Simulation summary

- trigonal MgZn5Te6 (space group P3m1), biaxial ε∥ = -0.8%, (10-10) plane: GGA-PBEsol theoretical band gap 1.27 eV
- orthorhombic VSiC2 (space group Pmn2_1): DFT-LDA theoretical band gap 0.00 eV
- cubic MgScAgNi (space group F-43m), constrained to the MgScPdNi lattice: GGA-PBEsol (remark: without LO-TO splitting) highest Γ-point phonon frequency 295 cm^-1
- triclinic Mg3Hf4Zr2 (space group P-1), under an applied pressure of 4 GPa: AM05 volume per atom 21.2 A^3/atom
- Ag2CdHfS2Te2 (space group Fmm2): rev-vdW-DF2 formation energy per atom -0.54 eV/atom
- tetragonal Hf3Au2 (space group I4/mmm): GGA-PBEsol (remark: without LO-TO splitting) highest Γ-point phonon frequency 151 cm^-1
- rhombohedral HfZrRh2Sb2 (space group R3m): HSE theoretical direct band gap 2.109 eV, hole effective mass mh* harmonically averaged over directions 0.349 m_0
- trigonal BaCaZn2Si2 (space group P-3m1): HSEsol theoretical band gap 0.00 eV
- trigonal Ta4TeSe7 (space group P3m1): rVV10 formation energy per atom -0.65 eV/atom
- BaLaPd2P2 (space group P-3m1): GGA-PBEsol softest optical mode frequency at q = 0 (negative if unstable) 68.99 cm^-1, ab-plane electron-phonon resistivity at room temperature 16.11 μΩ·cm, c-axis electron-phonon resistivity at room temperature 621.7 μΩ·cm, electron-phonon mass enhancement parameter λ 0.262, electron MFP at room temperature 11.70 nm
- monoclinic Cd2ZnHgTe4 (space group Pm): PET-OMat-S (machine-learned potential) transverse wave speed cT in a polycrystalline solid 1.577 km/s, θD from elastic constants 161.1 K
- monoclinic Zn5S2SeTe2 (space group Cm), biaxial ε∥ = +2%, (001) plane: r²SCAN theoretical band gap 1.54 eV
- magnesium aluminate spinel, uniaxially strained by +0.8% along [110]: rSCAN theoretical direct band gap 6.131 eV
- hexagonal SrLiSb (space group P-6m2): GGA-PBEsol incompressibility 34 GPa
- Ca3SnS4 (space group P4/mmm): GGA-PBEsol formation energy per atom -1.78 eV/atom
- LaZrAs2 (space group R-3m): HSE theoretical band gap 0.00 eV